Compound  Symmetry  Method  Result
monoclinic Ac2NdRb3Te6  C2/m  r2SCAN+rVV10  electron mass (along b) 0.45 m_e; electron mass (at 5° from a) 0.47 m_e; electron mass (at 5° from the normal to the ab plane) 0.68 m_e
triclinic Co2SrRbBr8  P-1  r2SCAN+U+rVV10  electron mass (at 5° from a) 9.9 m_e; electron mass (at 7° from c) 41 m_e